According to r2SCAN + defect scattering theory, cubic Al2La (Fd-3m) (remark: not checked against measurements; this defect holds the excess only below a site fraction of about 4e-08 at 400 °C) has a residual resistivity per at.% excess La in the dilute limit, with Al vacancies as the compensating defect of 82.8 uOhm cm.